{"formula": "Nb3VSe8", "sg": "#44", "xc": "r2SCAN+D3(BJ)", "remark": "doubtful", "NbSe2–VSe2 mixing energy (P63/mmc endmembers as reference) [meV atom⁻¹]": -12.07}